Within PBEsol + dilute-defect thermodynamics, an aluminum antisite on the calcium site (Al_Ca) in Al4Ca (space group I4/mmm) (remark: not checked against measurements) is found to have an effective (Arrhenius) formation energy at 300 °C (stoichiometric crystal) of 0.51 eV, an effective (Arrhenius) formation energy at 300 °C (0.2 at.% excess Al) of 0.00 eV and an effective (Arrhenius) formation energy at 300 °C (0.2 at.% excess Ca) of 3.07 eV.
Al(CH3)Br2(a) → AlBr2(a) + CH3(a) at the Al-terminated Al3Ta(110) surface was studied in harmonic transition-state theory on RPBE//rev-vdW-DF2 (remark: no saddle, and the path may rise further), where its log10 of the forward rate constant in s⁻¹ (200 °C) equals 7.6, its log10 of the forward rate constant in s⁻¹ (300 °C) equals 8.4, its log10 of the forward rate constant in s⁻¹ (400 °C) equals 9.0, its log10 of the backward rate constant in s⁻¹ (300 °C, per site at unit coverages) equals 11.7 and its log10 of the reaction probability per collision from the gas (300 °C) equals 0.0.
Within r2SCAN+rVV10, h-BN-like AlN with 8.33% Sc substitution on the cation sublattice, layers constrained to be planar (Al44Sc4N48 SQS supercell, one configuration, coherent with wurtzite (0001) at +3% biaxial strain) is found to have a volume per cation site of 19.39 Å³, a c/a ratio of 1.321 and a mean in-plane stress (positive if tensile) of -13.7 GPa.
Within r2SCAN + Boltzmann transport with a constant mean free path, Zr2Ga3 (space group Fdd2) (at the r2SCAN equilibrium geometry, lattice constants ordered c < a < b) (remark: not checked against measurements) is found to have a transverse orbital magnetoresistance Δρ/ρ (averaged over three axes, with field times mean free path at 100 T nm) of 1.2 %, a transverse orbital magnetoresistance Δρ/ρ (averaged over three axes, with field times mean free path at 1000 T nm) of 36 %, a longitudinal orbital magnetoresistance Δρ/ρ (averaged over three axes, with field times mean free path at 100 T nm) of 0.46 % and a longitudinal orbital magnetoresistance Δρ/ρ (averaged over three axes, with field times mean free path at 1000 T nm) of 13 %.
An O atom (bonded to 3 Ga; 3.97 Å from the defect) at an O vacancy (charge +2; the missing O was bonded to 3 Ga; nearest metals Ga at 1.8 Å, Ga at 2.1 Å, Ga at 2.3 Å, In at 2.8 Å and Ga at 3.3 Å) in amorphous mixed oxide of indium, gallium and zinc in the atomic proportions 1:4:1 was studied in LAK on r2SCAN geometries (remark: such values missed their lab check; a learned potential made the glass; includes a lasting rearrangement of the glass), where its quadrupole coupling C_Q of ¹⁷O equals 5.01 MHz.
gaseous PdCl was studied in ωB97M-V//PBE0-D3(BJ), where its ground-state spin multiplicity equals 2.
CH3O* → CH3* + O* on Pt(111) was studied in RPBE//rev-vdW-DF2 (remark: not checked against measurements), where its reaction energy (each species adsorbed separately) equals -0.34 eV.
the aqueous cleavage of the Si-O bond of SiF3-OPO(OH)2 (a cluster model of phosphosilicate glass) by F⁻ (1 M etchant, 3 more waters treated explicitly, associative channel) was studied in PBE0-D3(BJ)/SMD//B3LYP-D4 (remark: this method missed its lab check; no saddle was found, so a constrained structure stands in for it), where its Gibbs energy of the first transition state relative to the separated reactants (Si-O forms, 25 °C) equals -27.8 kJ/mol.